[r2SCAN] Zn2Ni3Sr (space group Cmmm): formation energy from the elements = -0.17 eV per atom
[LDA (charged gate)] CH3|Si4|CH3 at −2% strain with 5×10¹² electrons per cm²: energy-gap Stark shift = -33 meV, V_gate = 1.87 V, capacitance-equivalent oxide thickness = 1.77 nm
[r²SCAN+rVV10] orthorhombic potassium thioantimonate: formation energy from the elements = -1.08 eV per atom
[r2SCAN] BeSi2O5 (space group Ccc2): theoretical band gap = 6.45 eV